Formula & Space group & Theory & Result \\
\hline
NaCa2NpO6 & #146 & r²SCAN shifted to the HSE06 gap & static refractive index n(0) 1.95; optical dielectric constant 3.80; refractive index n (λ = 589 nm) 2.01; birefringence Δn at long wavelengths 0.027; birefringence at 589 nm 0.029; V-number 21 \\
TlIrH2Cl8 & P-1 & r²SCAN+rVV10 shifted to the HSE06 gap & static refractive index n(0) 2.09; optical dielectric constant 4.37; refractive index n (λ = 589 nm) 2.33; birefringence Δn at long wavelengths 0.461; birefringence at 589 nm 0.784; photon energy hν at the 1 per micron onset of direct absorption 2.23 eV \\